{"formula": "Br1 Lu1 O1", "sg": "P4/nmm", "case": "holes in the valence band", "xc": "r2SCAN with spin–orbit coupling", "Seebeck coefficient at 300 K (doping 1e+18 per cm³) [μV/K]": 577, "Seebeck coefficient at 300 K (doping 1e+19 per cm³) [μV/K]": 381, "Seebeck coefficient at 300 K (doping 1e+20 per cm³) [μV/K]": 205, "Seebeck coefficient at 300 K (doping 1e+21 per cm³) [μV/K]": 71}
{"formula": "C3 Cu2 S3", "sg": "P-1", "case": "conduction electrons", "xc": "r2SCAN with spin–orbit coupling", "remark": "The undoped crystal's own electrons and holes change the coefficient by 10 μV/K or more up to 10²¹ per cm³ at 300 K, up to 10²¹ at 600 K and up to 10²¹ at 900 K, and the second set's often at heavier doping and lower temperature too. Those values hang on the overlap, and on giving electrons and holes the same relaxation time. r2SCAN can close a real gap. HSE06 gives these bands no gap", "Seebeck coefficient at 600 K (doping 1e+18 per cm³) [μV/K]": -34, "Seebeck coefficient at 600 K (doping 1e+19 per cm³) [μV/K]": -34, "Seebeck coefficient at 600 K (doping 1e+20 per cm³) [μV/K]": -34, "Seebeck coefficient at 600 K (doping 1e+21 per cm³) [μV/K]": -30}
{"formula": "Cr1 La1 Mn1 O8 Sr3", "sg": "Amm2", "xc": "r2SCAN+U and HSE06", "strongest infrared line [cm-1]": 368, "strongest infrared line's intensity [km/mol]": 2909, "total infrared intensity [km/mol]": 14144, "highest polar longitudinal frequency [cm-1]": 790}
{"formula": "alpha-BaSn(PO₄)₂", "xc": "r2SCAN", "electronic permittivity": 2.78, "ionic permittivity": 6.94, "refractive index": 1.67, "birefringence": 0.036, "reflectance below the gap": 0.063, "electronic polarisability [Å³ per formula unit]": 15.2}
{"formula": "wurtz-stannite AgCd₂GaS₄", "xc": "r2SCAN", "remark": "signs depend on the cell's orientation", "piezoelectric strain coefficient (d15) [pC/N]": 11.9, "piezoelectric strain coefficient (d24) [pC/N]": 12.1, "piezoelectric strain coefficient (d31) [pC/N]": 3.8, "piezoelectric strain coefficient (d32) [pC/N]": 4.6, "piezoelectric strain coefficient (d33) [pC/N]": -7.4}
{"formula": "Ge1 Mg1 O4 Zn1", "sg": "P4₁22", "xc": "r2SCAN", "rms displacement at 298 K (O, c) [Å]": 0.069, "rms displacement at 298 K (O, perpendicular to c) [Å]": 0.069}
{"formula": "In1 Sb1 Te2", "sg": "R3m", "xc": "r2SCAN+rVV10", "mean phonon frequency (In) [cm-1]": 58, "mean phonon frequency (Sb) [cm-1]": 84, "mean phonon frequency (Te) [cm-1]": 80}
{"formula": "Ca1 Co1 La1 Nb1 O6", "sg": "Pc", "xc": "r2SCAN+U", "mean phonon frequency (Ca) [cm-1]": 196, "mean phonon frequency (La) [cm-1]": 127, "mean phonon frequency (Co) [cm-1]": 206, "mean phonon frequency (Nb) [cm-1]": 255, "mean phonon frequency (O) [cm-1]": 397}
{"formula": "Li1 O7 P2 Ti1", "sg": "P2₁", "xc": "r2SCAN+U and HSE06", "elastic constant (C11) [GPa]": 141, "elastic constant (C12) [GPa]": 47.6, "elastic constant (C13) [GPa]": 46.9, "elastic constant (C22) [GPa]": 118, "elastic constant (C23) [GPa]": 58.6, "elastic constant (C33) [GPa]": 123}
{"formula": "Ca2 Cu2 Hf1 S5", "sg": "C2/m", "xc": "r2SCAN", "formation energy [eV per atom]": -1.6}
{"formula": "Cs2Hg3Ge2S8", "sg": "P-1", "case": "electrons", "xc": "r2SCAN with spin–orbit coupling", "Seebeck coefficient at 600 K (doping 1e+18 per cm³) [μV/K]": -478, "Seebeck coefficient at 600 K (doping 1e+19 per cm³) [μV/K]": -286, "Seebeck coefficient at 600 K (doping 1e+20 per cm³) [μV/K]": -138, "Seebeck coefficient at 600 K (doping 1e+21 per cm³) [μV/K]": -54}
{"formula": "Cd1 O3 Pb1", "sg": "Pnma", "case": "conduction electrons", "xc": "HSE06 with spin–orbit coupling", "Seebeck coefficient at 600 K (doping 1e+18 per cm³) [μV/K]": -342, "Seebeck coefficient at 600 K (doping 1e+19 per cm³) [μV/K]": -161, "Seebeck coefficient at 600 K (doping 1e+20 per cm³) [μV/K]": -50}
{"formula": "AlTiO3", "sg": "P1", "xc": "r2SCAN+U and HSE06", "highest polar longitudinal frequency [cm-1]": 819}
{"formula": "Nb3 O24 P6 Sb1", "sg": "R3", "xc": "r2SCAN", "static dielectric constant": 14}
{"formula": "CdZnTeSe", "sg": "Cc", "xc": "r2SCAN+rVV10", "mean phonon frequency (Cd) [cm-1]": 98, "mean phonon frequency (Zn) [cm-1]": 140, "mean phonon frequency (Te) [cm-1]": 114, "mean phonon frequency (Se) [cm-1]": 152}
{"formula": "Ag1 S2 Y1", "sg": "P3m1", "case": "conduction electrons", "xc": "HSE06 with spin–orbit coupling", "Seebeck coefficient at 900 K (doping 1e+18 per cm³) [μV/K]": -776, "Seebeck coefficient at 900 K (doping 1e+19 per cm³) [μV/K]": -577, "Seebeck coefficient at 900 K (doping 1e+20 per cm³) [μV/K]": -380, "Seebeck coefficient at 900 K (doping 1e+21 per cm³) [μV/K]": -192}